DFT results

tetragonal LaRu2SiAs (I4mm, #107) by DFT-PBEsol => DOS within ~0.2 eV of EF 0.451 states/eV per atom, polycrystalline shear modulus in the Voigt-Reuss-Hill approximation 85.76 GPa, aggregate Young's modulus Y (VRH) 213.8 GPa, C11 270.8 GPa, C12 117.2 GPa, C13 83.78 GPa
orthorhombic intermetallic Nb5Ru (Cmmm, #65) by DFT-r2SCAN => DOS within ~0.2 eV of EF 0.733 states/eV per atom